When Ti2CuGe [P4/mmm] (+1% biaxial strain in the (001) plane) is calculated with hybrid DFT (HSE06), the theoretical band gap is 0.0 eV.
When tetragonal InAu [#129] is calculated with HSEsol, the density of states within about 0.4 eV of the Fermi level is 0.255 states/eV per atom.
We ran DFT (r2SCAN) on tetragonal Zn₂Pt₂Ba [#139] (at 2 gigapascals) and found that its density of states within about 0.2 eV of the Fermi level is 0.341 states/eV per atom.
We ran AM05 on cubic HfCa₆O₈ [#225] and found that its volume is 14 Å³ per atom.
When AgCuAl2Se4 [I-42m] is calculated with hybrid DFT (HSE06), the electron effective mass is 0.17 electron masses.
We ran DFT (PBEsol) on VCrIr3Co3 [P-6m2] and found that its lowest optical phonon at the zone centre (negative if imaginary) is 95.23 cm⁻¹.
When tetragonal CdCsP [#129] is calculated with PET-MAD-S 1.6 (machine-learned potential), the volume is 30 Å³ per atom.
We ran rev-vdW-DF2 on tetragonal HgAg₂GeTe₄ [#121] and found that its formation energy is 0.0 eV per atom.
When BaCuAs [P-6m2] is calculated with DFT (PBEsol), the elastic Debye temperature is 277.5 K.
When hexagonal SnCoZn₂ [#194] is calculated with DFT (r2SCAN), the density of states within about 0.2 eV of the Fermi level is 0.334 states/eV per atom, the shear modulus (Hill average) is 39.73 GPa, the Young's modulus (Hill average) is 106.6 GPa, the elastic constant C11 is 193.2 GPa, the elastic constant C12 is 143.5 GPa and the elastic constant C13 is 40.43 GPa.
We ran DFT (r2SCAN) on GaAl2N3 [P4/nmm] (-2.4% biaxial strain in the (110) plane) (remark: without LO-TO splitting) and found that its highest zone-center phonon is 880 cm⁻¹.
When rhombohedral GaAuCaSr [#160] (in the unit cell of SrCaRhGa) is calculated with DFT (r2SCAN), the resistivity times mean free path, ρλ (in the basal plane) is 14.64 10⁻¹⁶ Ω m² and the resistivity times mean free path, ρλ (along c) is 24.64 10⁻¹⁶ Ω m².